Computed values

We ran r2SCAN meta-GGA on ErTaO4 (P2/c) and found that its negative of the energy of reaction with solid silicon is 0.68 eV per Si atom and its first-step silicon uptake by weight of starting material is 12.6 %.
When rhombohedral BaTiO3 is calculated with r2SCAN meta-GGA, the negative of the energy of reaction with solid silicon is 0.38 eV per Si atom and the first-step silicon uptake by weight of starting material is 18.1 %.
When La2Ti3O9 (P4/mmm) is calculated with r2SCAN meta-GGA (remark: the crystal is unstable), the negative of the energy of reaction with solid silicon is 1.11 eV per Si atom.
We ran r2SCAN meta-GGA on ThTi2O6 (C2/m) and found that its negative of the energy of reaction with solid silicon is 0.94 eV per Si atom and its first-step silicon uptake by weight of starting material is 3.0 %.
We ran r2SCAN meta-GGA on Ba2GdTaO6 (I4/m) and found that its negative of the energy of reaction with solid silicon is 0.78 eV per Si atom and its first-step silicon uptake by weight of starting material is 7.3 %.
We ran r2SCAN meta-GGA on Ba2TiO4 (P21/c) and found that its negative of the energy of reaction with solid silicon is 0.73 eV per Si atom and its first-step silicon uptake by weight of starting material is 13.1 %.